{"formula": "adsorbate-free Ir(111)", "case": "C atom (in C8H20N2Si; bonded to 2 H, N and C; one of 4 alike) of reacted SiH2(NEt2)2 (split into C8H20N2Si (on Ir) and 2 × H (on Ir)), adsorption density 0.63 nm⁻²", "xc": "PBEsol ΔSCF on r²SCAN+rVV10 geometries", "remark": "not checked against measurements; other products may be lower; a charge-transfer final state, so the main line may lie higher", "core-level C 1s binding-energy shift (relative to C bonded to 2 H, N and C in gaseous SiH2(NEt2)2, after adding the adsorbate-free surface's work function) [eV]": 0.25}
{"formula": "single layer of SnS-type PbGeSSe with Ge and S in the upper sublayer and Pb and Se in the lower sublayer", "case": "structure relaxed starting from a polar configuration", "xc": "DFT (LDA)", "remark": "not checked against measurements", "lattice parameter in the armchair direction [Å]": 4.358, "lattice constant along the zigzag direction [Å]": 3.952, "distance between the top and bottom atomic planes [Å]": 2.72, "polar displacement of the metal atoms along the armchair direction [Å]": 0.369, "in-plane 2D electric polarization [pC/m]": 292, "electrostatic potential jump across the slab, top minus bottom vacuum [V]": -1.011}
{"formula": "carbon dangling bond with three silicon back bonds near the interface between SiO2 and the polar surfaces of 4H-SiC", "case": "0.8 Å into the 4H-SiC from interface 2, the C face, (000-1), of 4H-SiC against SiO2, total charge 0, reaction: C-F → bare C + F in a nearby bond", "xc": "HSE06 + transition-state theory with a kT/h prefactor", "remark": "one path at one site in one model; a lower spin state wasn't relaxed; not checked against measurements", "log10 k_fwd [s⁻¹] at 125 °C": -47.1, "log10 k_fwd [s⁻¹] at 400 °C": -22.3}
{"formula": "(0001) surface of β-Si3N4 covered with NH2 (6.0 nm⁻²) and NH (6.0 nm⁻²)", "case": "reaction N-H* + LaCp3 → N-La(C5H5)2* + CpH (first ligand exchange), 1.50 nm² surface cell", "xc": "transition-state theory on rev-vdW-DF2//r²SCAN+rVV10", "remark": "r2SCAN+rVV10 missed its lab check on barriers; the products lie above the transition state", "log10 surface reaction rate constant (s⁻¹, from the adsorbed state, 100 °C)": -5.1, "log10 surface reaction rate constant (s⁻¹, from the adsorbed state, 200 °C)": -1.1, "log10 surface reaction rate constant (s⁻¹, from the adsorbed state, 300 °C)": 1.5, "log10 surface reaction rate constant (s⁻¹, from the adsorbed state, 400 °C)": 3.3}
{"formula": "interstitial O in amorphous In-Ga-Zn-O with an In:Ga:Zn atomic ratio of 4:2:3", "case": "site whose q = 0 relaxed structure is a peroxide, cation distances 1.91 Å (Zn) and 2.18 Å (In) for one O, 2.22, 2.28 and 2.31 Å (all In) for the other", "xc": "DD-PBE0", "remark": "a learned potential made the glass; not checked against measurements, and a related check on crystals missed; a single hole may be bound too weakly; one site in one model; a lower form of another sort isn't counted", "effective electron–electron correlation energy U [eV]": -0.68}
{"formula": "amorphous Ga-Zn mixed oxide with a molar Ga-to-Zn ratio of 5:1", "case": "O atom (bonded to 3 Ga at 1.82 to 1.98 Å) (the higher in coupling of 2 such), no defects, quench #6", "xc": "DFT-r2SCAN", "remark": "such values missed their lab check; a learned potential made the glass", "C_Q(¹⁷O) [MHz]": 5.81, "asymmetry parameter η of the electric field gradient tensor": 0.06}
{"formula": "reaction Ru(cymene)(chd)* → Ru(cymene)* + chd* on Ru(0001) precovered with 5.0 O per nm²", "case": "1.59 nm² cell, chd: 1,3-cyclohexadiene, cymene: p-cymene", "xc": "r²SCAN+rVV10//rev-vdW-DF2", "remark": "the same calculation in rev-vdW-DF2 missed its lab check on clean surfaces' barriers; the barrier may be too high, as the path starts above the reactants' lowest state; the path may rise further; any barrier to entering the layer is left out; only an estimate, as no saddle converged", "transition-state level on the energy profile, with the gas-phase reactant as zero [eV]": -0.36}
{"formula": "monoclinic ZrO2", "case": "Ta_Zr–Ca_Zr pair, most stable geometry for each charge state", "xc": "DFT-r2SCAN", "remark": "its two charges lie on unlike sites or axes; one charge would lose its carrier to a band; not checked against measurements", "ε(−/2−) − Ev [eV]": 4.21, "pressure coefficient of the (-1/-2) transition level relative to the valence band maximum [meV/GPa]": 13, "d(EC − ET)/dp, -1/-2 level [meV/GPa]": -12}
{"formula": "surface-hydroxylated m-HfO2(-111) (2.3 OH_t and 2.3 OH_br per nm²)", "case": "surface O atom (bonded to Hf, and to W of the adsorbate; accepting an H bond from O; level with the adsorbate-free surface's top heavy atom) beside the adsorbed product of the step O-W(NtBu)2(NMe2)* + H2O → O-W(NtBu)2(OH)* + HNMe2 (earlier: W(NtBu)2(NMe2)2 binds at O-H and loses NMe2 as HNMe2), adsorption density 0.76 nm⁻²", "xc": "r²SCAN ΔSCF on r²SCAN+rVV10 geometries", "remark": "its lab check passed, but had no case like this; the product may have lower forms", "binding energy Eb of the oxygen 1s level with respect to the vacuum level of the surface without adsorbates (calibrated to one measured line) [eV]": 535.41, "ΔEB(O 1s) relative to the substrate line [eV]": 0.21, "initial-state component of the O 1s binding energy shift with respect to the substrate line [eV]": 0.36, "O 1s final-state shift vs. the substrate line [eV]": -0.15}
{"formula": "4H-SiC", "case": "Ir_Si, 4H structure, charge state +1, at the silicon site coordinated by 4 carbon atoms at 1.88 to 1.89 Å", "xc": "DFT-r2SCAN", "average net Bader charge of 4 carbon atoms at a distance of 2.0 Å from the defect centre [e]": -2.07, "average net Bader charge of 10 silicon atoms at a distance of 3.1 Å from the defect centre [e]": 2.73, "Bader atomic charge at a single C site (distance to defect centre: 3.1 Å) [e]": -2.70, "average net Bader charge of 3 carbon atoms at a distance of 3.6 Å from the defect centre [e]": -2.73}
{"formula": "GaN (P63mc) with Sc on 6.25% of the Ga sites (2.7×10²¹ cm⁻³)", "case": "periodic array of neutral dopants, at the undoped r2SCAN lattice, no spin-orbit coupling", "xc": "LAK on r²SCAN geometries", "remark": "not checked against measurements", "energy shift of the top of the valence band on doping, with the cores of the host atoms lined up [eV]": -0.095, "remaining spectral weight at the top of the valence band [%]": 91, "Sc contribution to the valence band maximum [%]": 1.0, "doping-induced conduction band edge shift (aligned at the host cores) [eV]": 0.107, "spectral weight retained by the conduction band edge [%]": 96, "atom-projected weight of Sc at the conduction band edge EC [%]": 0.8}
{"formula": "(Ca, Nb) co-doped monoclinic ZrO2 (P21/c) with 6.25% Ca and 12.5% Nb on the cation sites", "case": "zero pressure, one Zr26Nb4Ca2O64 SQS", "xc": "HSE06 on r²SCAN+rVV10 geometries", "remark": "not checked against measurements", "ΔE relative to the polar Pca2_1 phase [meV per formula unit]": -72.8}
{"formula": "1T-HfS2", "case": "Pt_Hf", "xc": "DD-RSH-CAM", "ZPL energy for hole capture by the -1 charge state [eV]": 1.78}
{"formula": "unfunctionalized GaN(10-10)", "case": "ordered monolayer of the phosphonic acid C11H23O3P (R-PO(OH)2 → RPO3H* + H*, R = undec-10-enyl, H* on a surface anion), 2-molecule cell, 2.43 molecules/nm²", "xc": "optB88-vdW on rev-vdW-DF2 geometries", "remark": "not checked against measurements; protons moved, so the layer isn't quite the equation's product", "per-molecule reaction energy ΔEr (from the uncoated surface and gaseous reactant, ΔEr < 0 favorable) [eV]": -6.34}
{"formula": "defect complex of an aluminum vacancy and an added hydrogen atom near the a-Al2O3/a-InGaZnO4 heterointerface", "case": "1.8 Å from interface 1 on the amorphous Al2O3 side", "xc": "DFT-r2SCAN", "remark": "one site in one model; the glass itself may hold the carrier; the passivant doesn't stay bonded at the defect; its depth differs with its charge; the same calculation in HSE06 missed its lab check", "0/-2 CTL referenced to the VBM of amorphous InGaZnO4 [eV]": 0.40}
{"formula": "H interstitial near the Al2O3/In0.5Ga0.5As(110) interface", "case": "8.0 Å into the In0.5Ga0.5As from interface 2, the lower (110) face of In0.5Ga0.5As against Al2O3, bonded to 1 As at charge +1, bonded to 1 Ga at charge -1", "xc": "DFT-r2SCAN", "remark": "one site in one model; one charge is only metastable; the same calculation in HSE06 missed its lab check", "energy of the +1/0 transition level relative to the valence-band edge of In0.5Ga0.5As [eV]": 0.79, "energy of the +1/-1 transition level relative to the valence-band edge of In0.5Ga0.5As [eV]": 0.49, "energy of the 0/-1 transition level relative to the valence-band edge of In0.5Ga0.5As [eV]": 0.20}